First-principles data

We ran GFN1-xTB (tight binding) on Ga7AlP3As5 (space group Cm) (+1.6% biaxial strain in the (001) plane) and found that its energy relative to the unstrained cell is 3.788 meV/atom and its mean in-plane stress, positive in tension is 1.626 GPa.
We ran PET-OMAD-S (machine-learned potential) on C15 LaNi2 (space group Fd-3m) (-3% biaxial strain in the (001) plane) and found that its energy relative to the unstrained cell is 9.974 meV/atom and its mean in-plane stress, positive in tension is -3.723 GPa.